Calculations on ZrHSI (space group R3m) with r²SCAN+rVV10 shifted to the HSE06 gap yield a refractive index at long wavelengths of 2.79, an electronic permittivity of 7.78, a refractive index at 589 nm of 3.05, a birefringence at long wavelengths of 0.165, a birefringence at 589 nm of 0.222 and a Abbe number of 7.3.

Calculations on PdPoBr2 (space group P2_1/m, #11) with HSE06 yield a calculated band gap of 0.87 eV.

With r2SCAN, we obtain for Rb2BaP4O12 (space group I-4) a mean Bader basin volume (Rb) of 26.4 Å³, a mean Bader basin volume (Ba) of 23.4 Å³, a mean Bader basin volume (P) of 3.0 Å³ and a mean Bader basin volume (O) of 17.3 Å³.

Calculations on Hf2CrPt intermetallic (space group P4/mmm, #123) with r2SCAN yield a formation energy of -0.51 eV per atom.

Calculations on EuRbPS4 (space group P2_1/m, #11) with r²SCAN+rVV10 yield an other spins edge below the valence band top of 2.45 eV and an other spins edge above the conduction band bottom of 0.01 eV.

Calculations on CrAc2TeO8 (space group P-1, #2) with r2SCAN yield an energy above hull of 129 meV/atom, a cohesive energy of 5.46 eV/atom, a density of 7.07 g/cm³ and a formation energy with spin-orbit coupling of -2.492 eV/atom.

Calculations on CaSeO4·2H2O (space group C2/c) with r²SCAN+rVV10 yield an elastic constant (C46) of -1.2 GPa.

Calculations on Rb3HgCl5 (space group I4/mcm) with r²SCAN + spin-orbit coupling yield a valence spin splitting of 0.00 meV, a valence spin splitting coefficient α of 0.00 eV Å, a conduction spin splitting of 0.00 meV and a conduction spin splitting coefficient α of 0.00 eV Å.

Calculations on TmNiGa intermetallic (space group Pnma, #62) with r2SCAN yield a mean Bader basin volume (Tm) of 15.3 Å³, a mean Bader basin volume (Ni) of 17.7 Å³ and a mean Bader basin volume (Ga) of 18.1 Å³.

Calculations on calcium bismuth telluride (Ca3BiTe4) (space group I4/mmm, #139) with r²SCAN+rVV10 yield a volume of 32.7 Å³ per atom.

With r²SCAN+rVV10, we obtain for actinium gallium selenide (AcGaSe3) (space group C2/m, #12) an energy above hull of 30 meV/atom, a cohesive energy of 4.50 eV/atom, a density of 6.38 g/cm³ and a formation energy with spin-orbit coupling of -1.504 eV/atom.

With r2SCAN, we obtain for lanthanum gallium germanide (La4Ga3Ge) (space group Pmm2, #25) a net magnetic moment of 0.18 μB per atom.

With r2SCAN, we obtain for Sr5YIn6 intermetallic (space group Immm, #71) an interband ε2 (0.5 eV) of 72, an interband ε2 (0.75 eV) of 39, an interband ε2 (1 eV) of 28, an interband ε2 (1.25 eV) of 21, an interband ε2 (1.5 eV) of 21 and an interband ε2 (2 eV) of 16.

With r²SCAN+U shifted to the HSE06 gap, we obtain for KMnS2O8 (space group P-1, #2) a refractive index at 589 nm (at 41° from c) of 1.62, a refractive index at 589 nm (at 34° from b) of 1.78 and a refractive index at 589 nm (at 49° from c) of 1.82.

With r2SCAN, we obtain for yttrium tin telluride (Y10Sn3Te3) (space group P-62m, #189) a magnetisation of 0.081 T and a spin polarisation at Fermi level of -1 %.

With r²SCAN+rVV10, we obtain for Rb2CdCl4 (space group I4/mmm) a hole mass (in the ab plane) of 0.93 m_e and a hole mass (along c) of 27 m_e.